Calculated properties

Ba2UO5 in C2/c, temperature: 600; Boltzmann equation in PET-OMat, on a structure that the potential relaxed and DFT didn't; relative coherence contribution to the lattice thermal conductivity at 600 K (BTE, machine-learned potential) 24.00 %; relative contribution of four-phonon processes to the scattering of heat-carrying modes at 600 K, from the Boltzmann transport equation with a machine-learned potential 9.0 %; cutoff MFP giving half of the total lattice thermal conductivity at 600 K by the BTE with a machine-learned force field 10.9 nm; lattice contribution to the a-axis thermal conductivity at 600 K (MLFF + BTE) 1.59 W/m-K; lattice thermal conductivity along the b axis at 600 K from the Boltzmann transport equation with a machine-learning potential 1.50 W/m-K; c-axis lattice thermal conductivity at 600 K from the Boltzmann transport equation with a machine-learned potential 1.69 W/m-K